Calculated properties

Q: What does harmonic phonons (PBEsol, with r2SCAN's Born charges) give for BaAg4PbS4 (space group P-3m1) (element: Ag)?
A: The Ag RMS thermal displacement per Cartesian direction at 0 K from PBEsol is 0.0521 Å and the Ag RMS thermal displacement per Cartesian direction at 298 K from PBEsol is 0.149 Å.